DFT results

Formula & Case & Theory & Remark & ¹⁷O quadrupolar coupling constant C_Q [MHz] & ηQ \\
\hline
a-InGaZnO4 at a low density of 5.53 g/cm³ & O atom (bonded to 2 In and 1 Ga; 2.69 Å from the defect) at an O vacancy holding one H (charge +1; as H on metal; the missing O was bonded to 1 In, 1 Ga and 2 Zn; nearest metals Ga at 1.9 Å, Zn at 2.0 Å, In at 2.3 Å, Zn at 2.6 Å and Ga at 3.5 Å) & r2SCAN & such values missed their lab check; a learned potential made the glass & 4.57 & 0.52 \\